DFT results

Within PBEsol on r2SCAN+rVV10 geometries, a w-Al0.67Sc0.33N(0001) capacitor (Mo(110) electrodes, shorted, V = 0) (8 cation planes thick, ordered alloy with zigzag chains of the rarer cation, bcc Mo strained to fit the film, abrupt single-domain model, with 1/3 N added for each outermost cation at its top interface, polarized toward the top interface) (remark: the same calculation in HSE06 missed its lab check) is found to have a φBn at the interface where P points from the electrode into the film of 0.81 eV, a conduction-band offset from the electrode Fermi level (P toward the interface) of 1.30 eV, a Schottky barrier for holes ΦBp (P away from the contact) of 2.05 eV and a p-type SBH (polarization into the interface) of 1.56 eV.